formula, symmetry, system, method, remark, result
4H-SiC, -, "cadmium substituting for silicon (CdSi), h configuration on the Si sublattice, M(q = +1) = 3 μ_B, M(q = 0) = 2 μ_B", HSE06, "such barriers missed their lab check, and real ones can be far lower", classical capture barrier from the configuration-coordinate curves (hole capture at charge 0) 0.05 eV; Marcus capture barrier (hole capture at charge 0) 0.03 eV
amorphous InGaZnO4 of low density (4.75 g/cm³), -, "O atom (bonded to 1 Ga and 2 Zn; 2.93 Å from the defect) at an O vacancy (charge +2; the missing O was bonded to 2 In and 1 Ga; nearest metals In at 2.1 Å, In at 2.3 Å, Ga at 2.7 Å, Ga at 3.3 Å and Ga at 3.9 Å)", HSE06 on r2SCAN geometries, such values missed their lab check; a learned potential made the glass, quadrupole coupling C_Q of ¹⁷O 4.43 MHz
SiI3OCH(CH3)2 surface species on C54-TiSi2(131) with Si and Ti in the outermost layer (axis lengths a < b < c), -, -, RPBE//rev-vdW-DF2, "the same calculation in rev-vdW-DF2 missed its lab check on binding energies; an adsorbate has partly split; some starts fell apart, so it may be short-lived", harmonic free energy of adsorption at 10 Pa (200 °C) 0.56 eV; harmonic free energy of adsorption at 10 Pa (300 °C) 0.85 eV; harmonic free energy of adsorption at 10 Pa (400 °C) 1.14 eV
amorphous HfO2 with 6.7 OH groups/nm², -, "As atom (bonded to 3 H, and to Hf of the surface) of intact adsorbed AsH3, surface concentration Γ = 0.84 nm⁻²", r2SCAN+rVV10, "one small patch, and a learned potential made the glass", bond length As-H 1.51 Å; bond length As-Hf (to the surface) 3.15 Å; height above the adsorbate-free surface's top heavy atom -1.0 Å
diamond cubic Si, Fd-3m, "fluorine interstitial complexed with the oxygen interstitial (F_i–O_i), charge 0, spin 1/2, about Cs symmetry, nucleus: Si with 4 Si at 2.34 to 2.36 Å, 5.39 Å from the atom with the most spin, mean of 2 alike", DD-PBE0 on HSE06 geometries, this charge is never the stable one, net spin on the atom (in its Voronoi cell) 0.028 electrons
one Al atom on suspended single-layer 1H-MoSe2 with one O substituting for Se on the upper side, -, "as-landed position, atom supplied from below", r2SCAN+rVV10, this method missed its lab check, height above the sheet's mid-plane -3.45 Å
NbRh3, P6_3/mmc, r²SCAN geometry, LAK, -, ballistic conductance per area (across the (0001) plane) 0.813 ×10¹⁵ S/m²; ballistic conductance per area (across the (10-10) plane) 0.743 ×10¹⁵ S/m²; ballistic conductance per area (across the (11-20) plane) 0.739 ×10¹⁵ S/m²; ballistic conductance per area (across the (10-11) plane) 0.867 ×10¹⁵ S/m²
wurtzite-type AlN with beryllium substituted on 12.5% and hafnium on 12.5% of the cation sites, -, "relaxed lattice parameters and positions (zero stress), one Al36Be6Hf6N48 SQS, no configurational averaging", LDA, not checked against measurements, lattice constant a 3.136 Å; lattice constant c 4.864 Å
dissociation of adsorbed SiCl(CH3)2 into adsorbed Si(CH3)2 and Cl on W(110), -, -, rev-vdW-DF2, -, Si-Cl distance in the transition state (breaking bond) 2.38 Å; magnitude of the transition state's imaginary frequency (rigid slab) 47 cm-1; net Bader charge on the adsorbate in the transition state -0.42 e; zero-point correction to the forward barrier -0.01 eV
Cl-terminated α-cristobalite SiO2(101) (4.9 Cl/nm²), -, "reacted atomic O (turned into ClO (with Cl from the slab, on Si)), surface concentration Γ = 0.61 nm⁻²", r2SCAN on r2SCAN+rVV10 geometries, other products may be lower, shift of the vacuum level by the adsorbate (relative to the adsorbate-free surface) -0.01 eV
KHg, P-1, "r2SCAN-relaxed structure, a < b < c", r2SCAN + Boltzmann transport with a constant mean free path, not checked against measurements, "transverse orbital magnetoresistance Δρ/ρ (averaged over three axes, with field times mean free path at 100 T nm) 3.2 %; transverse orbital magnetoresistance Δρ/ρ (averaged over three axes, with field times mean free path at 1000 T nm) 59 %; longitudinal orbital magnetoresistance Δρ/ρ (averaged over three axes, with field times mean free path at 100 T nm) 1.6 %; longitudinal orbital magnetoresistance Δρ/ρ (averaged over three axes, with field times mean free path at 1000 T nm) 25 %"
2H-MoS2, P6_3/mmc, "hydrogen interstitial (H_i), polytype 2H, measured unit-cell dimensions, charge q = +1", r2SCAN, "such values missed their lab check, which had only other elements", initial-state S 2p binding-energy shift from the perfect crystal (one atom 4.3 Å from the defect's centre) 0.44 eV
Al on Ga's site with added F near the interface of amorphous SiO2 on amorphous InGaZnO4 (model 2), -, 2.3 Å into the amorphous InGaZnO4 from interface 1, HISS, one site in one model; the passivant doesn't stay bonded at the defect; not checked against measurements, binding energy (positive if bound) relative to a free F atom (charge 0 before and after) 1.58 eV; binding energy (positive if bound) relative to a free F atom (Fermi level at mid-gap of amorphous InGaZnO4) 2.57 eV; binding energy (positive if bound) relative to a free F atom (Fermi level at the CBM of amorphous InGaZnO4) 4.35 eV
BN, F-43m, "interstitial H, charge -1, atom: N with 4 B at 1.51 to 1.98 Å, 3.2 Å from the defect", HSE06 ΔSCF on r2SCAN geometries, such values missed their lab check, core-level N 1s binding-energy shift (relative to the perfect crystal) -2.14 eV
FSG dielectric (SiOF) with [F] = 7 at.% (Si36F8O68), -, one NH3 molecule, transition-state theory on PBE0-D3(BJ) on r2SCAN+rVV10 geometries, not checked against measurements; the glass is a bond-switching model; uncertain by an order of magnitude or more; a real film may be far more permeable; in some cells a lower path may be missing, "log10 of the permeability in mol/(m s Pa) (dilute gas, 200 °C, median over 5 cells) -19.9; log10 of the permeability in mol/(m s Pa) (dilute gas, 400 °C, median over 5 cells) -18.6; log10 of the permeability in mol/(m s Pa) (dilute gas, 900 °C, median over 5 cells) -17.2"
AuPb3, I-42m, r²SCAN geometry, r2SCAN, -, "product ρλ of resistivity and mean free path (constant mean free path, along a) 25.5 ×10⁻¹⁶ Ω m²; product ρλ of resistivity and mean free path (constant mean free path, along c) 14.9 ×10⁻¹⁶ Ω m²; product ρλ of resistivity and mean free path (constant mean free path, from the conductivity's mean over directions) 20.6 ×10⁻¹⁶ Ω m²"